Calculated properties

In the lab, AlSb (F-43m) at ambient pressure shows a smallest direct gap of 2.3 eV (300 K). AlSb in No. 216 (at 1 GPa) was studied in DD-RSH-CAM, where its calculated minimum direct band gap equals 2.163 eV.
Within GGA-PBEsol, NaLuTe2 in R-3m is found to have a polarization-averaged long-wavelength refractive index of 2.804 and a birefringence n∥ − n⊥ relative to the optic axis of -0.483.